Computed values

LDA on r²SCAN+rVV10 geometries gives Si in place of Hf at the 180° domain wall on (010) in polar orthorhombic (Pca21) Hf0.5Zr0.5O2 (with the tetragonal pattern kept and the polar layers in register, cations ordered in planes that alternate along c, at +1% biaxial strain across the polar axis, charge 0, defect at (0, 0, 0) of the non-polar parent's cell, one defect per 53 Å² of wall, wall moving with oxygen staying in its cation tetrahedron) (remark: not checked against measurements) a domain-wall propagation barrier in the absence of the defect, at equal wall area of 0.138 eV.
ωB97X-D3(BJ) gives gaseous MoO2Cl2(OH2) (name: aquadichlorodioxomolybdenum) a narrowest O–Mo–O angle of 87 deg and a ∠(O–Mo–O)_max of 168 deg.
HISS predicts that a vacancy of Si in α-quartz SiO2 (space group P3221) (net spin 1 μB at charge -3 and 0 μB at charge -4, in a metastable form at charge -3) (remark: an unsure charge correction) has a generalised configuration coordinate offset ΔQ between the -3 and -4 charge states of 2.10 amu^½ Å and a peak atomic displacement for the -3/-4 charge-state pair of 0.20 Å.
PW6B95-D3(BJ)//ωB97X-D3(BJ) gives OsO4 + NH3 → OsO3(NH2)(OH) (addition, gas phase) (remark: not checked against measurements) an enthalpy change from reactants to products at 298 K of 73.6 kJ/mol.
DFT (r2SCAN) predicts that Ge-substituted AlN in the zinc blende structure, 6.25% of cation sites, charge-balanced by empty cation sites (2.08% of cation sites) (stress-free, one quasi-random Al44Ge3N48 cell) (remark: not checked against measurements) has a relative energy (wurtzite phase = 0) of 49.3 meV per formula unit.
r²SCAN+rVV10 predicts that the reaction O-H* + Hf(MeCp)2Me(OMe) → O-Hf(MeCp)2(OMe)* + CH4 (Hf(MeCp)2Me(OMe) = methoxo(methyl)bis(methylcyclopentadienyl)hafnium) on amorphous HfO2 with 6.7 OH/nm² (1.19 nm² cell) (remark: one patch of a glass that a learned potential made) has a d_TS(H–C) of the bond formed in the reaction of 1.48 Å, a d_TS(Hf–O) of the bond formed in the reaction of 2.13 Å, an O–H separation at the saddle point for the bond that breaks of 1.14 Å, a Hf–C separation at the saddle point for the bond that breaks of 2.67 Å and a lower bound on the saddle-point imaginary frequency of 825 cm-1.
RPBE-D3//r²SCAN+rVV10 gives Sn(NMe2)4 adsorbed on hydroxylated monoclinic ZrO2(-111), with 4.5 bridging OH per nm² (coverage 0.75 per nm², intact) (remark: not checked against measurements; a bond of the surface opens) a binding energy to the surface (negative if bound) of -1.94 eV.
DFT (PBEsol) gives Ar_Mo at the 1/2⟨111⟩ screw dislocation in molybdenum (Mo) (space group Im-3m) (Burgers vector 1/2⟨111⟩, line along ⟨111⟩, one defect per 8.1 Å of line) a nearest-neighbor distance of Ar in the bulk of 2.73 Å and a Löwdin atomic charge on Ar (bulk) of 0.43 e.
DFT (r2SCAN) predicts that an O atom (bonded to 2 In, 1 Ga and 1 Zn at 1.88 to 2.31 Å) in non-crystalline In–Ga–Zn oxide with [In]:[Ga]:[Zn] = 3:1:2 (defect-free, quenched sample 3) (remark: such values missed their lab check; a learned potential made the glass) has a NQCC C_Q for ¹⁷O of 3.07 MHz and an electric-field-gradient (EFG) asymmetry η of 0.88.
r²SCAN + T-matrix and Boltzmann transport predicts that Ga-site Nb in wurtzite gallium nitride (charge +2, no free-carrier scattering, 1e20 defects/cm³, averaged over directions) (remark: this method missed its lab check on dopants that give free carriers; the defect's scattering is probably a little low) has a κ_lat at room temperature with boundary scattering (L = 20 nm) of 17.6 W/m-K, a κ_lat at room temperature with boundary scattering (L = 100 nm) of 42.6 W/m-K and a κ_lat at room temperature with boundary scattering (L = 1000 nm) of 88.8 W/m-K.
LAK gives oxygen vacancy in TiN(001)/m-HfO2(010)/TiN(001) stack (+7.5 O/nm²) (7.4 Å from the electrode's outer plane at interface 1, in the monoclinic HfO2, at a site bonded to 3 Hf, 9.4×10¹³ per cm²) (remark: one site in one model; a lone defect's would differ; not checked against measurements) a formation energy with E_F at the electrode Fermi level, relative to O2 molecules of 6.09 eV, an E_scav of this O onto an interior N site of the electrode, that N pushed towards or into the interface (negative = favourable) of 5.52 eV, an energy change on transferring O from this site to a pre-existing N vacancy in the gate metal (negative if favorable) of 0.91 eV and an energy cost of taking O from this site to the nearer interface (negative = energy gain) of 3.84 eV.
LAK on r²SCAN geometries predicts that a Zn atom (neighbours O at 1.89, 1.95, 1.97 and 1.99 Å; nearest metal In at 2.88 Å; 6.0 Å from the defect) at an O vacancy holding one H (charge 0; as H on metal; the missing O was bonded to 1 Ga and 3 Zn; nearest metals Zn at 1.5 Å, Ga at 2.1 Å, Zn at 2.6 Å, Zn at 3.1 Å and Ga at 3.2 Å) in non-crystalline In–Ga–Zn oxide with [In]:[Ga]:[Zn] = 1:3:6 (remark: a learned potential made the glass; this form is never the stable one in HSE06) has a site-projected s spin magnetisation (PAW sphere) of 0.002 electrons, a p-projected spin density integrated over the atomic PAW sphere of 0.003 electrons and a n_d↑ − n_d↓ in the atom's PAW sphere of 0.002 electrons.